Calculated properties

## adsorbed C atom on the mixed Al–Co termination of CoAl(110) in the presence of preadsorbed N (4.4 atoms nm⁻²), surface cell area 0.91 nm²
RPBE//rev-vdW-DF2 results
remark: the same calculation in rev-vdW-DF2 missed its lab check on clean surfaces; the program warned about an electronic state
E_form using CH4 gas and H2 gas as references: 2.56 eV
change in adsorption energy relative to the clean surface (positive = weaker binding): 0.61 eV

## SiH2I on (CH3)3CN-precovered (2.4 nm⁻²) Si-terminated tetragonal MoSi2(112), surface cell area 1.65 nm²
optB88-vdW//rev-vdW-DF2 results
remark: the same calculation in rev-vdW-DF2 missed its lab check on clean surfaces
formation energy (gas-phase references: SiH4, HI, H2): -1.48 eV

## CH2CHCH(ads) on (Al,Ir)-terminated IrAl(110) with AlCl(ads) already present at 5.9 nm⁻², surface cell area 1.02 nm²
RPBE//rev-vdW-DF2 results
remark: the same calculation in rev-vdW-DF2 missed its lab check on clean surfaces; the layer rearranges into a higher form than its reference, and a lower one may exist
E_form using CH4 gas and H2 gas as references: 4.95 eV
change in adsorption energy relative to the clean surface (positive = weaker binding): 1.14 eV

## O at an interstitial site in amorphous Ga-Zn oxide (Ga:Zn = 5:1 at. ratio), averaged over sites, EF = CBM, ½O2 reference
DD-PBE0 results
remark: a learned potential made the glass; not checked against measurements, and a related check on crystals missed
formation energy in charge state 0: 1.17 eV
formation energy in charge state -2: -3.31 eV

## CH2OH adsorbed on the (111) face of iridium already covered with 1.9 cyclopentadienyl ligands per square nanometer, surface cell area 1.61 nm²
r²SCAN+rVV10//rev-vdW-DF2 results
remark: the same calculation in rev-vdW-DF2 missed its lab check on clean surfaces; the layer has a lower arrangement that the search missed
formation energy (gas-phase references: CH4, H2O, H2): 0.87 eV

## O_i point defect near the SiO2-on-Si3N4 interface, 0.5 Å into the amorphous SiO2 from interface 2, bonded to 2 Si at charge +2, bonded to 2 Si at charge -2, Fermi level at the VBM of amorphous Si3N4, against O2 molecules
r2SCAN meta-GGA results
remark: one site in one model; its depth differs with its charge; not checked against measurements
defect formation energy in charge state -2: 1.87 eV

## CH2* on Al/Cu-terminated θ-CuAl2(101)
RPBE//rev-vdW-DF2 results
remark: the same calculation in rev-vdW-DF2 missed its lab check
E_form using CH4 gas and H2 gas as references: 1.46 eV

## atomic H adsorbed on Si-terminated NbSi2(10-12) precovered with 11.7 O per nm², 1.53 nm² cell
optB88-vdW//rev-vdW-DF2 results
remark: the same calculation in rev-vdW-DF2 missed its lab check on clean surfaces; the surface itself rearranges; the layer has a lower arrangement that the search missed; may include a further rebuilding of the surface
formation energy w.r.t. H2 gas: -0.19 eV
change in adsorption energy relative to the clean surface (positive = weaker binding): 0.23 eV

## Al(CH3)2Cl2 adsorbed on Al/Ru-terminated RuAl(110)
rev-vdW-DF2 results
remark: this method missed its lab check; a bond is so stretched that an adsorbate may be little more than its pieces; some starts fell apart, so it may be short-lived
energy of formation from Al(s), CH4(g), HCl(g) and H2(g): -2.91 eV

## CH2 on the (321) surface of molybdenum precovered with 7.2 CH3 species per nm², surface cell area 1.11 nm²
RPBE//rev-vdW-DF2 results
remark: the same calculation in rev-vdW-DF2 missed its lab check on clean surfaces; the search may have missed a lower arrangement of the layer
E_form using CH4 gas and H2 gas as references: 1.01 eV
change in adsorption energy relative to the clean surface (positive = weaker binding): 0.25 eV

## Al vacancy near the SiO2/Al0.25Ga0.75N interface, polar faces of Al0.25Ga0.75N, 3.1 Å into the Al0.25Ga0.75N from interface 1, the metal face, (0001), of Al0.25Ga0.75N against SiO2, at a site bonded to 4 N, Fermi level at the VBM of Al0.25Ga0.75N, against fcc Al
r2SCAN meta-GGA results
remark: one site in one model; not converged with the cell's size; not checked against measurements
defect formation energy in charge state -2: 10.93 eV

## Rh(cyclo[CH2CH2CHCHCH2CHCHCH])Cp adsorbed on Rh(100)
RPBE//rev-vdW-DF2 results
remark: the same calculation in rev-vdW-DF2 missed its lab check; an adsorbate's ring lies on the surface, and has nearly left its metal
E_form (ref. Rh(s), CH4(g), H2(g)): 15.70 eV

## AlH(CH3) adsorbed on Al/Sc-terminated Al3Sc(111) precovered with 4.3 N(CH3)2 per nm², 1.16 nm² cell
RPBE//rev-vdW-DF2 results
remark: the same calculation in rev-vdW-DF2 missed its lab check on clean surfaces; the layer rearranges into a higher form than its reference, and a lower one may exist
formation energy relative to Al(s) and CH4(g): 0.16 eV

## interstitial H near the interface of Al2O3 on Al0.25Ga0.75N(0001), 4.6 Å into the amorphous Al2O3 from interface 2, the N face, (000-1), of Al0.25Ga0.75N against Al2O3, bonded to 1 O at charge +1, bonded to 1 Al at charge -1, Fermi level at the VBM of Al0.25Ga0.75N, against H2 molecules
r2SCAN meta-GGA results
remark: one site in one model; not checked against measurements
defect formation energy in charge state 0: 2.33 eV
defect formation energy in charge state -1: 3.25 eV

## As vacancy near the interface of Al2O3 on an As-terminated GaAs(001) surface, 9.4 Å into the GaAs from interface 1, the upper As-terminated (001) face of GaAs against Al2O3, at a site bonded to 4 Ga, Fermi level at the VBM of GaAs, against grey As
HISS results
remark: one site in one model; not checked against measurements
defect formation energy in charge state +3: 2.95 eV
defect formation energy in charge state +2: 3.23 eV
defect formation energy in charge state +1: 3.21 eV
defect formation energy in charge state 0: 4.21 eV
defect formation energy in charge state -1: 5.13 eV

## CH3N(CH3)CHC(CH2)O adsorbed on Ni/Si-terminated NiSi(010) (axes b < a < c)
rev-vdW-DF2 results
remark: this method missed its lab check
formation energy with CH4(g), H2O(g), NH3(g) and H2(g) as reference species: 3.35 eV